DFT results

* Fe5AsN4 (P1): r2SCAN+rVV10 maximum magnetic moment on an individual atom 3.15 μB, μ0M 0.00 T, spin polarization ratio at the Fermi energy (absolute value) 0.00 %
* CuTcO3 (Cc, no. 9): r2SCAN+U maximum magnetic moment on an individual atom 1.49 μB, μ0M 0.00 T
* V3Se5 (P63/mmc, no. 194): r2SCAN+rVV10 (remark: the magnetic order is undecided) maximum magnetic moment on an individual atom 1.84 μB, μ0M 0.36 T, spin polarization ratio at the Fermi energy (absolute value) 100 %, FM stabilisation energy against the most favourable competing order 2 meV per magnetic atom
* NbCr4C3 (R-3m, no. 166): r2SCAN maximum magnetic moment on an individual atom 2.07 μB, μ0M 0.00 T, spin polarization ratio at the Fermi energy (absolute value) 0.00 %
* FeP3N6 (P42/nmc): r2SCAN+rVV10 maximum magnetic moment on an individual atom 3.78 μB, μ0M 0.00 T, FM stabilisation energy against the most favourable competing order -46 meV per magnetic atom
* Fe2Ru3RhSn2 (Amm2): r2SCAN maximum magnetic moment on an individual atom 3.09 μB, μ0M 0.98 T, spin polarization ratio at the Fermi energy (absolute value) 40 %, FM stabilisation energy against the most favourable competing order 20 meV per magnetic atom
* Mn4WN5 (I-4): r2SCAN maximum magnetic moment on an individual atom 3.36 μB, μ0M 0.00 T, spin polarization ratio at the Fermi energy (absolute value) 0.00 %, FM stabilisation energy against the most favourable competing order -334 meV per magnetic atom
* W5Mn2B6 (Amm2, no. 38): r2SCAN (remark: the magnetic order is undecided) maximum magnetic moment on an individual atom 2.83 μB, μ0M 0.00 T, spin polarization ratio at the Fermi energy (absolute value) 0.00 %, FM stabilisation energy against the most favourable competing order -2 meV per magnetic atom
* V3As2Se3 (Pm, no. 6): r2SCAN+rVV10 (remark: the magnetic order is undecided) maximum magnetic moment on an individual atom 2.25 μB, μ0M 0.02 T, spin polarization ratio at the Fermi energy (absolute value) 7 %
* Mn2Be17 (R-3m): r2SCAN maximum magnetic moment on an individual atom 3.20 μB, μ0M 0.39 T, spin polarization ratio at the Fermi energy (absolute value) 36 %, FM stabilisation energy against the most favourable competing order 143 meV per magnetic atom
* BaSrRe2O6 (Fm-3m, no. 225): HSE06 maximum magnetic moment on an individual atom 1.30 μB, μ0M 0.00 T
* Ir3TaO8 (Immm): r2SCAN (remark: the magnetic order is undecided) maximum magnetic moment on an individual atom 0.06 μB, μ0M 0.02 T, spin polarization ratio at the Fermi energy (absolute value) 40 %, FM stabilisation energy against the most favourable competing order 1 meV per magnetic atom
* Ba2NiTe3O12 (R-3m, no. 166): r2SCAN+U (remark: the magnetic order is undecided) maximum magnetic moment on an individual atom 1.71 μB, μ0M 0.00 T, FM stabilisation energy against the most favourable competing order 0.0 meV per magnetic atom
* Fe3GaRh2O9 (P63/mcm): r2SCAN+U (remark: the magnetic order is undecided) maximum magnetic moment on an individual atom 3.77 μB, μ0M 0.36 T, FM stabilisation energy against the most favourable competing order -276 meV per magnetic atom
* HfV2O5 (Cmc21, no. 36): r2SCAN+U maximum magnetic moment on an individual atom 1.51 μB, μ0M 0.00 T, FM stabilisation energy against the most favourable competing order -4 meV per magnetic atom
* Sr3RuSb3 (P3m1, no. 156): r2SCAN maximum magnetic moment on an individual atom 0.36 μB, μ0M 0.01 T, spin polarization ratio at the Fermi energy (absolute value) 4 %, FM stabilisation energy against the most favourable competing order 5 meV per magnetic atom
* CrNb9O7 (P4/mmm): r2SCAN maximum magnetic moment on an individual atom 3.05 μB, μ0M 0.00 T, spin polarization ratio at the Fermi energy (absolute value) 0.00 %, FM stabilisation energy against the most favourable competing order -10.2 meV per magnetic atom
* SrCoMoN3 (P21, no. 4): r2SCAN maximum magnetic moment on an individual atom 1.83 μB, μ0M 0.28 T, spin polarization ratio at the Fermi energy (absolute value) 100 %, FM stabilisation energy against the most favourable competing order 7 meV per magnetic atom
* Ta3Te5 (C2/m, no. 12): r2SCAN+rVV10 maximum magnetic moment on an individual atom 0.22 μB, μ0M 0.00 T, spin polarization ratio at the Fermi energy (absolute value) 0.00 %, FM stabilisation energy against the most favourable competing order -4 meV per magnetic atom
* Lu2RuO6 (P321): r2SCAN maximum magnetic moment on an individual atom 1.30 μB, μ0M 0.20 T, spin polarization ratio at the Fermi energy (absolute value) 100 %, FM stabilisation energy against the most favourable competing order 17 meV per magnetic atom
* LuMnO2(BO3) (P-1): r2SCAN+U maximum magnetic moment on an individual atom 2.54 μB, μ0M 0.00 T, FM stabilisation energy against the most favourable competing order -9.9 meV per magnetic atom
* MnGa3O6 (P1, no. 1): r2SCAN+U maximum magnetic moment on an individual atom 3.29 μB, μ0M 0.00 T, FM stabilisation energy against the most favourable competing order -7 meV per magnetic atom
* Cu2VO3 (C2/m): r2SCAN+U (remark: the magnetic order is undecided) maximum magnetic moment on an individual atom 0.83 μB, μ0M 0.16 T, FM stabilisation energy against the most favourable competing order 0.0 meV per magnetic atom
* CrNb12O12 (Im-3m, no. 229): r2SCAN maximum magnetic moment on an individual atom 3.23 μB, μ0M 0.12 T, spin polarization ratio at the Fermi energy (absolute value) 26 %, FM stabilisation energy against the most favourable competing order 13 meV per magnetic atom
* Ru2P2Se (Pmn21, no. 31): r2SCAN+rVV10 (remark: the magnetic order is undecided) maximum magnetic moment on an individual atom 0.45 μB, μ0M 0.02 T, spin polarization ratio at the Fermi energy (absolute value) 23 %
* CoNbF6 (I4/mmm, no. 139): r2SCAN+U (remark: the magnetic order is undecided) maximum magnetic moment on an individual atom 2.57 μB, μ0M 0.32 T, FM stabilisation energy against the most favourable competing order 0.0 meV per magnetic atom
* Ca5Nb3O12 (P21/c, no. 14): r2SCAN maximum magnetic moment on an individual atom 0.31 μB, μ0M 0.00 T, FM stabilisation energy against the most favourable competing order -11 meV per magnetic atom
* SnIr2O7 (Cmc21, no. 36): r2SCAN+rVV10 maximum magnetic moment on an individual atom 0.62 μB, μ0M 0.00 T, spin polarization ratio at the Fermi energy (absolute value) 75 %
* CuHfF2 (P2/c, no. 13): r2SCAN (remark: the magnetic order is undecided) maximum magnetic moment on an individual atom 0.10 μB, μ0M 0.02 T, spin polarization ratio at the Fermi energy (absolute value) 7 %
* Ba3Sn3N4 (P-1, no. 2): r2SCAN maximum magnetic moment on an individual atom 0.22 μB, μ0M 0.00 T, spin polarization ratio at the Fermi energy (absolute value) 0.00 %, FM stabilisation energy against the most favourable competing order -40 meV per magnetic atom
* La2GdScRuI5 (P1): r2SCAN maximum magnetic moment on an individual atom 7.24 μB, μ0M 0.00 T, FM stabilisation energy against the most favourable competing order -10 meV per magnetic atom
* Eu3Cu2Se4 (C2/m): r2SCAN maximum magnetic moment on an individual atom 6.89 μB, μ0M 1.15 T, spin polarization ratio at the Fermi energy (absolute value) 100 %, FM stabilisation energy against the most favourable competing order 6 meV per magnetic atom